Computed values

Q: What does r²SCAN give for a Ga atom (bonded to 4 O and 1 H; to 5 O without the defect; 1.83 Å from the defect) at an O vacancy holding one H (charge +1; as H on metal; the missing O was bonded to 3 Ga; nearest metals Ga at 1.8 Å, Ga at 1.9 Å, Ga at 2.9 Å, Ga at 3.5 Å and Zn at 3.5 Å) in amorphous gallium zinc oxide with an atomic Ga:Zn ratio of 2:1 (remark: not checked against measurements; a learned potential made the glass; without the cell's charged background, about 0.2 eV higher per unit of positive charge; with the core hole its sign may differ)?
A: The initial-state Ga 1s binding energy relative to the average for gallium in the defect-free film is 0.39 eV and the initial-state gallium 1s core-electron binding energy minus that of the same atom without the defect is 0.57 eV.

Task: estimate the r²SCAN result for a Ga atom (bonded to 5 O; 2.90 Å from the defect) at interstitial H (charge -1; as a hydroxyl; nearest metals Ga at 2.4 Å, Ga at 2.5 Å, Ga at 2.7 Å, Ga at 2.9 Å and Ga at 3.2 Å) in amorphous Ga2O3 (remark: not checked against measurements; a learned potential made the glass; metals trap two of the electrons; includes a lasting rearrangement of the glass; without the cell's charged background, about 0.2 eV higher per unit of positive charge; with the core hole its sign may differ).
Answer: initial-state Ga 1s binding energy relative to the average for gallium in the defect-free film 0.06 eV and initial-state gallium 1s core-electron binding energy minus that of the same atom without the defect -0.01 eV